Calculated properties

- gas-phase ion-pair formation e⁻ + Fe(cod) → Fe⁻ + cod⁺ + e⁻, cod: 1,5-cyclooctadiene: r2SCAN-D4//ωB97X-D3(BJ) (remark: not checked against measurements) thermochemical threshold at 0 K 9.68 eV
- gas-phase ion-pair formation e⁻ + Sn(NMe2)4 → Sn(NMe2)3⁻ + NMe2⁺ (rearranged) + e⁻: B2GP-PLYP-D3(BJ)//ωB97X-D3(BJ) (remark: not checked against measurements) thermochemical threshold at 0 K 5.91 eV
- gas-phase ion-pair formation e⁻ + GeMe3(NSi2H6) → GeMe3⁺ + NSi2H6⁻ + e⁻: CCSD(T)//ωB97X-D3(BJ) (remark: not checked against measurements) thermochemical threshold at 0 K 7.61 eV
- the gas-phase dissociative ionization e⁻ + MnCp(CO)(NH3) → MnCp(CO) + NH3⁺ + 2 e⁻: PBE0-D3(BJ)//ωB97X-D3(BJ) (remark: not checked against measurements; a ground state's spin is unsure) thermochemical threshold at 0 K 10.45 eV